Calculated properties

At the rev-vdW-DF2 level, the CCHC(C)CO/Ru(10-11) adsorption system (remark: this method missed its lab check) shows an E_f [CH4(g)/H2O(g)/H2(g) reference] of 5.32 eV.
According to rev-vdW-DF2, CHCHC on O-precovered Rh(211) (5.6 O/nm²) (surface cell area 1.07 nm²) (remark: this method missed its lab check on clean surfaces; the search may have missed a lower arrangement of the layer) has a formation energy w.r.t. CH4(g) + H2(g) of 3.16 eV and an adsorption energy difference from the bare surface (positive if weaker) of 0.78 eV.
At the HISS level, a peroxide defect formed by hole self-trapping (charge state +2) in a-InGaZnO4 (cooling rate 270 K/ps) (on atoms within a few Å of an O site at the top of the valence band, originally bonded to Zn at 1.95 Å, In at 2.10 Å, Ga at 2.12 Å, Ga at 2.13 Å, Fermi level at the conduction band minimum, against the perfect film) (remark: a learned potential made the glass; not checked against measurements, and a related check on crystals missed; one site in one model; includes a lasting rearrangement of the glass) shows an energy required to form the defect in charge state +2 of 4.52 eV.
At the r2SCAN+rVV10//rev-vdW-DF2 level, the CH3C(O)2CC(C)O/Mo(110) adsorption system (remark: the same calculation in rev-vdW-DF2 missed its lab check; some starts fell apart, so it may be short-lived) shows an E_f [CH4(g)/H2O(g)/H2(g) reference] of 4.28 eV.
According to r2SCAN+rVV10//rev-vdW-DF2, the CH3CH2CH2CH/Ir(111) adsorption system (remark: the same calculation in rev-vdW-DF2 missed its lab check) has a formation energy w.r.t. CH4(g) + H2(g) of 2.27 eV.